| crystal | space group | method | direct-transition absorption onset at α = 1 × 10⁴ cm⁻¹ [eV] | calculated absorption onset relative to the band gap [eV] | direct-transition absorption onset at α = 10 × 10⁴ cm⁻¹ [eV] | optical absorption coefficient for vertical transitions at a wavelength of 589 nm [per μm] | ideal solar cell efficiency η (thickness L = 0.5 μm, direct absorption) [%] |
|---|---|---|---|---|---|---|---|
| Na2Cu3Ge4O12 | P-1 | r²SCAN shifted to the HSE06 gap | 3.96 | 0.06 | 4.25 | 0.00 | 0.0 |
| Sr₂YCo₂GaO₇ | Ima2 | r²SCAN+U shifted to the HSE06 gap | 3.45 | 0.54 | 4.67 | 0.00 | 1.2 |
| (H3O)(H2)Cl·2H2O | Cc | r²SCAN+rVV10 shifted to the HSE06 gap | 7.76 | 0.14 | 8.02 | 0.00 | 0.0 |
| C6H6CdN4O4 | P-1 | r²SCAN+rVV10 shifted to the HSE06 gap | 3.63 | 0.05 | 3.68 | 0.00 | 0.8 |
| Li2PbHgBr6 | R3 | r²SCAN+rVV10 shifted to the HSE06 gap | 3.13 | 0.15 | 3.17 | 0.00 | 2.7 |
| C7NBrF4 | Pna21 | r²SCAN+rVV10 shifted to the HSE06 gap | 4.24 | 0.02 | 4.32 | 0.00 | 0.0 |
| HgScNpO₆ | P312 | r²SCAN shifted to the HSE06 gap | 2.83 | 0.22 | 3.73 | 0.00 | 5.8 |
| RbZnCrCl₆ | P312 | r²SCAN+U+rVV10 shifted to the HSE06 gap | 4.20 | 0.04 | 4.32 | 0.00 | 0.0 |